1. In5Te6 (space group C2/m), neutral Te vacancy (site 1 of 2), 33-atom cell: TASK density of electronic states g(E) within roughly 0.4 eV on either side of the Fermi level 0.307 states/eV per atom
2. Sc3Ir2Ga4 (space group C2/m), (110) surface, 7.8 Å film: vdW-DF-cx (remark: doubtful: it includes the strain energy of another functional's geometry) γ_surf 1.91 J m⁻²